NpPuO₅ (C2/c, monoclinic)
functional: r2SCAN+U
abs(m_spin) on Np (SOC): 1.48 μB
abs(m_spin) on Pu (SOC): 2.56 μB
net spin magnetisation including spin-orbit coupling: 4.72 μB per formula unit

BaYPd₂In₄ (Amm2, orthorhombic)
functional: r2SCAN meta-GGA
resistivity–mean free path product along the worst axis: 27.5 ×10⁻¹⁶ Ω m²

EuLuAgTe3 (Cmcm)
functional: r2SCAN+rVV10 shifted to the HSE06 gap
refractive index in the long-wavelength limit: 2.88
optical permittivity ε_opt: 8.27
refractive index n (λ = 589 nm): 3.06
optical anisotropy Δn in the long-wavelength limit: 0.071
birefringence (λ = 589 nm): 0.092
direct optical absorption onset E_onset at 1 μm⁻¹: 1.45 eV

KCaBe2(BO3)2F (P-31c)
functional: HSE06 hybrid DFT
computed energy band gap: 7.1 eV